Computed values

Compound	Space group	Case	Theory	Remark	Result
a-InGaZnO (In:Ga:Zn = 5:1:6)	-	Ga atom (neighbours O at 1.82, 1.87 and 1.92 Å; H at 1.62 Å; nearest metal In at 2.96 Å; 1.62 Å from the defect) at an O vacancy holding one H (charge +1; as H on metal; the missing O was bonded to 3 In and 1 Ga; nearest metals Ga at 1.7 Å, In at 2.4 Å, In at 2.4 Å, In at 2.8 Å and Zn at 3.5 Å)	LAK on r²SCAN geometries	such values missed their lab check; a learned potential made the glass	⁷¹Ga C_Q 18.1 MHz; electric-field-gradient (EFG) asymmetry η 0.76
α-cristobalite SiO2(101) with 4.9 single silanols per nm²	-	reaction O-H* + CoCp(CO)2 → O-Co(CO)2* + CpH (first ligand exchange), 1.63 nm² cell	ωB97M-V//r²SCAN+rVV10	not checked against measurements	E_ads before reaction (negative = bound) -0.74 eV; E(separated products) − E(separated reactants) 0.84 eV; reaction energy at the most stable site found, from separated reactants to separated products 0.40 eV; pre-desorption reaction energy, from separated reactants to adsorbed products 0.49 eV; energy of desorption of the gaseous product 0.35 eV
alpha-Al2O3	R-3c	Hf on Al's site next to Y on Al's site, charge 0, spin 1/2, about C3 symmetry, nucleus: O with 3 Al at 1.84 to 1.98 Å and 1 Hf at 2.04 Å, 2.04 Å from the atom with the most spin, mean of 3 alike	DD-PBE0 on HSE06 geometries	the sign means little, as η is near 1	electric quadrupole interaction constant eQV_zz/h of O-17 2.53 MHz
monoclinic HfO2	P21/c	Si on Hf's site next to W on Hf's site, net spin 2 μB at charge 0 and 1 μB at charge -1, in a metastable form at charge 0	HSE06	may be a broken-symmetry spin state	(−/0) level relative to the valence band maximum 3.73 eV; (−/0) level's depth below the conduction band minimum 1.98 eV
GaN	-	Cr substituting for Ga, zero charge, 3 unpaired e⁻, directional avg.	PBEsol (partly with r²SCAN force constants) + T-matrix and Boltzmann transport	the same calculation in r2SCAN missed its lab check; leaves out scattering by the defect's spin or reorientation; from a small supercell, whose images affect the defect strongly; the force constants are rough; sensitive to a small gap between the defect's levels	lattice thermal conductivity κL (300 K, 1e17 defects/cm³) 224 W/(m K); phonon thermal conductivity at 300 K and a defect density of 1 × 10¹⁸ cm⁻³ 219 W/(m K); 300 K lattice thermal conductivity at a defect density of 1E19 cm-3 186 W/(m K); κL at 300 K with 1 × 10²⁰ defects/cm³ 102 W/(m K); phononic thermal conductivity at 300 K with 1 × 10²¹ defects per cubic centimetre 30.8 W/(m K)
polar Pca2₁ phase of Hf0.25Zr0.75O2 with 12.5 cat.% Ga and compensating vacancies on 3.12% of O sites	-	0 GPa, Zr21Hf7Ga4O62 quasirandom supercell, single configuration, single domain, 1-axis on the long axis, 3-axis on the polarization vector as defined from cubic fluorite	HSE06	not checked against measurements; the polar phase is strongly distorted	stiffness tensor element c44 67 GPa; stiffness tensor element c55 45 GPa; stiffness tensor element c66 74 GPa
bare rutile TiO2(110)	-	Cl atom (bonded to Ti of the surface) of the adsorbed product of the step TiCl4 → TiCl3* + Cl*, coverage 0.87 per nm²	PBEsol ΔSCF on r²SCAN+rVV10 geometries	not checked against measurements; the product may have lower forms	Cl 2p3/2 XPS chemical shift referenced to the Cl atom bonded to Ti in the free TiCl4 molecule -2.11 eV
SiH3 on the Si-terminated PtSi(011) surface (axes b < a < c) with a precoverage of 10.1 F per nm²	-	1.58 nm² surface supercell	r²SCAN+rVV10//rev-vdW-DF2	the same calculation in rev-vdW-DF2 missed its lab check on clean surfaces; the surface itself rearranges; the layer rearranges into a lower form than its reference; an adsorbed state may be short-lived; may include a further rebuilding of the surface	ΔEf [SiH4(g)/H2(g) reference] -0.66 eV; adsorption energy relative to that on the clean surface (positive = destabilized) 0.39 eV
H2O2* → 2 OH* on CO-precovered Mo(110) (12.5 CO/nm²)	-	1.12 nm² surface supercell	RPBE//rev-vdW-DF2	any barrier to entering the layer is left out; no saddle was found on the path	top of the proposed energy profile, with the gas-phase reactant as the zero of energy 1.01 eV
reaction AlHBr* → AlBr* + H* on Al-terminated D023-ZrAl3(110)	-	-	rev-vdW-DF2	-	Al-H bond length in the transition state (breaking bond) 3.21 Å; TS imaginary mode frequency with a frozen slab (absolute value) 277 cm-1; total net Bader charge of the adsorbed species in the TS geometry -0.95 e; ZPVE correction to the forward barrier height -0.06 eV
adsorbed Au monomer on Cu(100) stretched biaxially by 1.5%	-	-	transition-state theory on RPBE with r²SCAN+rVV10's prefactor	not checked against measurements	per-path rate constant for hopping in the lowest-barrier direction at 25 °C 9800 s⁻¹; per-path rate constant for hopping in the lowest-barrier direction at 100 °C 460000 s⁻¹; per-path rate constant for hopping in the lowest-barrier direction at 250 °C 3.7e+07 s⁻¹; per-path rate constant for hopping in the lowest-barrier direction at 400 °C 4.3e+08 s⁻¹
a-GaZnO (Ga:Zn = 1:1)	-	Ga atom (with a share of the trapped electrons; neighbours O at 1.87, 1.90 and 1.93 Å; nearest metal Ga at 2.71 Å; 1.58 Å from the defect) at an O vacancy (charge 0; the missing O was bonded to 2 Ga and 1 Zn; nearest metals Ga at 1.2 Å, Ga at 1.6 Å, Zn at 2.1 Å, Zn at 2.8 Å and Ga at 3.2 Å)	r2SCAN	a learned potential made the glass	change in s-orbital occupation in the atomic sphere relative to the same atom in the defect-free structure 0.08
TiN	No. 225	vacancy-mediated migration of Sb, substituting for N, as a complex with a vacant N site	RPBE on r²SCAN geometries	not checked against measurements	Eb(solute–vacancy), with Eb > 0 for attraction 0.26 eV
N vacancy with added H near the interface of h-BN on monolayer MoS2	-	1.8 Å into the h-BN from interface 1	HSE06+D3(BJ)	one site in one model; includes a wider rearrangement of the stack; not checked against measurements	H binding energy vs. the free atom, positive when bound, EF at the 1L-MoS2 VBM 2.93 eV
pristine Rh(111)	-	ordered monolayer of the phosphonic acid C11H25O3P (R-PO(OH)2 → RPO3H* + ½ H2, R = undecyl), grafting density 3.22 molecules/nm², 1 per simulation cell	rev-vdW-DF2	this kind of calculation missed its lab check; such changes were mostly too negative	work function shift relative to the uncoated surface -1.31 eV
S on Si's site near the interface of pseudomorphic Si0.75Ge0.25 on Si(001)	-	distance from interface 1 into Si0.75Ge0.25 = 2.1 Å, 4 bonds to Si	r2SCAN	one site in one model; the same calculation in HSE06 missed its lab check	E(+2/+1) − EV, with EV of Si0.75Ge0.25 0.00 eV; E(+1/0) − EV, with EV of Si0.75Ge0.25 0.38 eV
a Ge vacancy near the interface of HfO2 on Ge(001)	-	1.8 Å into the Ge from interface 1, the upper (001) face of Ge against HfO2, at a site bonded to 4 Ge	HSE06	one site in one model; the defect moves or rebonds away from this site	net spin magnetic moment in charge state +4 0.00 Bohr magnetons; nearest Ge–Ge spacing across the vacancy for q = +4 3.35 Å
outward diffusion of O at the Ru/Si-terminated CsCl-type RuSi(110) surface	-	the most weakly bound atom of an adsorbed layer of 9.6 O atoms/nm² (7 per cell), with the others left on the surface, from its most stable site 2.15 to 4.3 Å deep to that up to 2.15 Å deep	RPBE on rescaled rev-vdW-DF2 geometries	not checked against measurements; the layer reconstructs the surface, and other reconstructions may be lower; a whole plane shifted sideways, so it may depend on the slab's size; the saddle leads to a state with another adatom moved; not the effective barrier, as the route passes a lower minimum that would trap the atom	energy of the saddle point relative to the starting site, without zero-point energy 0.54 eV
rearranged form of bare β-Si3N4(0001)	-	one impact of a neutral 50 eV Ar atom, incident at 75° from the normal, on a line that passes 1.55 Å from N 0.5 Å below the top and 1.64 Å from Si 0.9 Å below the top, slab at 0 K	r²SCAN molecular dynamics	not checked against measurements; one trajectory, not a mean	no. of slab bonds still broken at the end 0.00
a-GaZnO (Ga:Zn = 2:1)	-	Zn atom (bonded to 4 O and 1 H; to 3 O without the defect; 2.07 Å from the defect) at an O vacancy holding one H (charge +1; as H on metal; the missing O was bonded to 2 Ga and 1 Zn; nearest metals Ga at 2.1 Å, Zn at 2.4 Å, Ga at 2.5 Å, Ga at 2.6 Å and Zn at 3.2 Å)	HSE06 on r²SCAN geometries	such values missed their lab check; a learned potential made the glass	⁶⁷Zn quadrupole coupling constant (C_Q) 37.1 MHz
SiHCl3* on CH2CHCH2-precovered Ni-terminated δ-Ni2Si(100) (cell axes ordered b < a < c, 2.9 CH2CHCH2 per nm²)	-	1.05 nm² surface supercell	rev-vdW-DF2	the layer rearranges into a higher form than its reference, and a lower one may exist; a pose with a barely broken bond is lower; an adsorbed state may be short-lived	Bader charge on the adsorbate (net) -0.28 e; ΔΦ_ads 0.53 eV; highest harmonic wavenumber of the adsorbate 1841 cm-1
CHCHCC(ads) → C2H2(ads) + C2(ads) on Ni2Al3(10-11) with Al termination	-	-	optB88-vdW//rev-vdW-DF2	not checked against measurements	reaction energy at infinite separation of the adsorbed species 0.14 eV
GaAs	-	O substituting for As, spin state with total moment 1 μB for defect charge 0 and 0 μB for defect charge -1	DD-r²SCAN + one-dimensional multiphonon theory with HSE06 coupling	one charge is never the lowest (negative U); one vibration describes it poorly; the carrier changes its orbital on the way; from an extrapolated curve; such values missed their lab check badly, and real capture can be far faster	direct NMP hole capture cross section, 300 K, charge state -1 3.4e-14 cm²
c-In2O3	-	complex of Ti substituting for In and a missing In atom, 6-fold O-coordinated In site (mean distance 2.18 Å) and 6-fold O-coordinated In site (mean distance 2.19 Å), total magnetic moment 1 μB for q = -1 and 0 μB for q = -2, metastable configuration for q = -1	HSE06	one charge is never the lowest (negative U); the carrier changes its orbital on the way; the host also self-traps holes; from an extrapolated curve; such barriers missed their lab check, and real ones can be far lower	classical activation energy for hole capture at charge -2, from the CC diagram 0.07 eV